We ran r2SCAN meta-GGA on Ca2Pd4Zn13 (R3m) and found that its volume per atom is 15.8 A^3/atom.
When La3Gd3AuBi2 (No. 189) is calculated with r2SCAN meta-GGA, the volume per atom is 32.1 A^3/atom.